compound	space group	system	theory	remark	result
zinc-blende ZnS	#216	substitutional tin impurity at the zinc site	HSE06 hybrid DFT	-	emission width at 300 K (electron capture at charge +2) 0.48 eV
ordered Mg₀.₂₅Zn₀.₇₅Se	#215	substitutional iron impurity at the zinc site, alloy with an ordered atomic arrangement	DD-RSH-CAM	this method missed its lab check on levels	emission width at 300 K (electron capture at charge +1) 0.33 eV
tetragonal barium titanate	-	substitutional gold impurity at the titanium site	DD-RSH-CAM	the perfect host is probably unstable at 0 K	emission width at 300 K (hole capture at charge -2) 0.77 eV
gallium phosphide (GaP)	-	substitutional rhodium impurity at the gallium site	HSE06 hybrid DFT	-	emission width at 300 K (hole capture at charge -1) 0.27 eV
Aurivillius-phase strontium bismuth tantalate	#36	substitutional platinum impurity at the tantalum site	HSE06 hybrid DFT	-	emission width at 300 K (electron capture at charge 0) 0.64 eV
ordered Hf₀.₅Zr₀.₅O₂	#65	substitutional copper impurity at the zirconium site	HSE06 hybrid DFT	this method missed its lab check on levels	emission width at 300 K (electron capture at charge -1) 0.69 eV
ordered Ga₀.₇₅Al₀.₂₅P	#215	substitutional ruthenium impurity at the gallium site, alloy with an ordered atomic arrangement	HSE06 hybrid DFT	-	emission width at 300 K (electron capture at charge +1) 0.26 eV
zinc orthostannate (Zn₂SnO₄)	#91	substitutional cobalt impurity at the tin site	DD-RSH-CAM	this method missed its lab check on levels	emission width at 300 K (electron capture at charge 0) 0.73 eV
ordered In₀.₅Al₀.₅P	#115	tantalum interstitial defect	DD-RSH-CAM	a lower state may be missing; this method missed its lab check on levels	emission width at 300 K (hole capture at charge +1) 0.23 eV
wurtzite beryllium oxide	#186	substitutional gadolinium impurity at the beryllium site	DD-RSH-CAM	the carriers may be the host's own; this method missed its lab check on levels	emission width at 300 K (hole capture at charge 0) 0.83 eV
Al₇BN₈	#8	substitutional potassium impurity at the aluminum site, alloy with ordered site occupancy, 4b crystallographic site with 4 adjacent nitrogen atoms, 1.90 Å away on average	HSE06 hybrid DFT	a lower state may be missing	emission width at 300 K (electron capture at charge -1) 0.65 eV